Within DFT-r2SCAN, ordered TiGe0.25Si1.75 in C2 (under uniaxial strain of +3% in the [001] direction, other dimensions fixed) (remark: doubtful: the average over energy may be far from the value at the Fermi level itself, and can even change the other way) is found to have a D(E) averaged from about 0.4 eV below to about 0.4 eV above EF of 0.339 states/eV per atom.
O6RbW2 in Fd-3m (under biaxial strain of +0.8% in the (001) plane) was studied in DFT (LDA) (remark: doubtful: the average over energy may be far from the value at the Fermi level itself, and can even change the other way), where its D(E) averaged from about 0.4 eV below to about 0.4 eV above EF equals 0.502 states/eV per atom.
Within rev-vdW-DF2, S7SeSn3V in P3m1 (under biaxial strain of +2% in the (0001) plane) is found to have a D(E) averaged from about 0.4 eV below to about 0.4 eV above EF of 0.316 states/eV per atom, an electron spin polarization in an energy window around EF of 70.63 %, a maximum local spin moment of 1.337 Bohr magnetons, an elastic strain energy of 6.524 meV per atom and a mean biaxial stress (tension positive) of 2.279 GPa.
N8Nb3Ti4Zr in R3m (+3% uniaxial deformation along [0001]) was studied in DFT (LDA), where its D(E) averaged from about 0.4 eV below to about 0.4 eV above EF equals 0.403 states/eV per atom, its elastic strain energy equals 9.853 meV per atom and its uniaxial tensile stress (negative in compression) equals 10.52 GPa.
Ge2Sn9C in P3m1 was studied in DFT-PBEsol, where its D(E) averaged from about 0.4 eV below to about 0.4 eV above EF equals 0.206 states/eV per atom.
Within BLYP, C3Hf8N3 in C2/m (ordered C2/m structure with 33% unlike-atom pairs) is found to have a D(E) averaged from about 0.4 eV below to about 0.4 eV above EF of 0.458 states/eV per atom.
Cl2Fe in C2/m (+1% uniaxial deformation along [010]) was studied in rev-vdW-DF2 (remark: not the ground state; doubtful), where its D(E) averaged from about 0.4 eV below to about 0.4 eV above EF equals 0.942 states/eV per atom.
Within DFT-r2SCAN, N6NbTa5 in Cm (under biaxial strain of +0.5% in the (010) plane) is found to have a D(E) averaged from about 0.4 eV below to about 0.4 eV above EF of 0.102 states/eV per atom, an elastic strain energy of 1.105 meV per atom and a mean biaxial stress (tension positive) of 3.433 GPa.
HfN3Zr2 in P2_1/m (under uniaxial strain of +1.5% in the [100] direction, other dimensions fixed) was studied in DFT-PBE, where its D(E) averaged from about 0.4 eV below to about 0.4 eV above EF equals 0.318 states/eV per atom, its elastic strain energy equals 3.542 meV per atom and its uniaxial tensile stress (negative in compression) equals 6.415 GPa.
Within DFT-PBE, ordered Mg0.625Hg0.375 in P6_3/mcm (applied [1-100]–[11-20] shear of +1.5%) (remark: doubtful) is found to have a D(E) averaged from about 0.4 eV below to about 0.4 eV above EF of 0.316 states/eV per atom and an elastic strain energy of 0.420 meV per atom.
Within revPBE, FeNi2O4 in Fd-3m (under biaxial strain of -1.5% in the (001) plane) (remark: doubtful) is found to have a D(E) averaged from about 0.4 eV below to about 0.4 eV above EF of 0.746 states/eV per atom.
CoPtSi4 in I41/amd (on the lattice of CoNiSi4) was studied in DFT-PBE, where its D(E) averaged from about 0.4 eV below to about 0.4 eV above EF equals 0.187 states/eV per atom.
Within DFT-r2SCAN, ReMoO6 in Cmmm (+1.5% biaxial strain in the (100) plane) (remark: doubtful) is found to have a D(E) averaged from about 0.4 eV below to about 0.4 eV above EF of 0.218 states/eV per atom.
NbW2MoS8 in Pmm2 (+1% biaxial strain in the (010) plane) was studied in r²SCAN+rVV10, where its D(E) averaged from about 0.4 eV below to about 0.4 eV above EF equals 0.211 states/eV per atom.
NbWMo2S8 in Pmm2 (-3% uniaxial strain along [010]) was studied in rev-vdW-DF2, where its D(E) averaged from about 0.4 eV below to about 0.4 eV above EF equals 0.239 states/eV per atom, its elastic strain energy equals 4.078 meV per atom and its uniaxial tensile stress (negative in compression) equals -2.337 GPa.
C4Si3V in P3m1 was studied in DFT-PBE, where its D(E) averaged from about 0.4 eV below to about 0.4 eV above EF equals 0.187 states/eV per atom.
Within DFT-PBE, WMo2VTe8 in Pm (+0.5% biaxial strain in the (001) plane) is found to have a D(E) averaged from about 0.4 eV below to about 0.4 eV above EF of 0.362 states/eV per atom.
Within DFT-r2SCAN, B3Fe2W in Amm2 is found to have a D(E) averaged from about 0.4 eV below to about 0.4 eV above EF of 0.449 states/eV per atom, an electron spin polarization in an energy window around EF of -19.96 % and a maximum local spin moment of 2.142 Bohr magnetons.
Within r²SCAN+D3(BJ)-ATM, filled skutterudite LaP12Ru4 (-0.5% uniaxial deformation along [001]) is found to have a D(E) averaged from about 0.4 eV below to about 0.4 eV above EF of 0.196 states/eV per atom, an elastic strain energy of 0.300 meV per atom and a uniaxial tensile stress (negative in compression) of -1.310 GPa.
HfMn4Al8 in I4/mmm was studied in DFT (LDA), where its D(E) averaged from about 0.4 eV below to about 0.4 eV above EF equals 0.702 states/eV per atom.
AgAuMg5Zn5 in Pm was studied in DFT-PBE (remark: doubtful: the average over energy may be far from the value at the Fermi level itself, and can even change the other way), where its D(E) averaged from about 0.4 eV below to about 0.4 eV above EF equals 0.324 states/eV per atom.
Within DFT-r2SCAN, CPbSiSn in P3m1 is found to have a D(E) averaged from about 0.4 eV below to about 0.4 eV above EF of 0.334 states/eV per atom.
Ba3Sn2Te7 in I4/mmm (P = 1 GPa) was studied in DFT-r2SCAN (remark: doubtful), where its D(E) averaged from about 0.4 eV below to about 0.4 eV above EF equals 0.294 states/eV per atom.
Within PBE+D3(BJ), Mo3S6Se2Ta in Pm (under biaxial strain of -2% in the (001) plane) (remark: doubtful) is found to have a D(E) averaged from about 0.4 eV below to about 0.4 eV above EF of 0.270 states/eV per atom.